With DFT-LDA, we obtain for monolayer Si$_{2}$STe in the SnS structure, Si and S on top, Si and Te at the bottom (initialized with a polar distortion and relaxed) (remark: not checked against measurements; another form is lower than the polar one) a lattice constant along the armchair axis of 4.128 Å, a lattice constant along the zigzag axis of 3.796 Å, a thickness between its outer atomic planes of 2.61 Å, a polar displacement of the metals along the armchair axis of 0.378 Å and an electrostatic potential step (vacuum above minus below) of -0.252 V.